KWSbO6 in Ima2 / r²SCAN / formation energy -2.07 eV/atom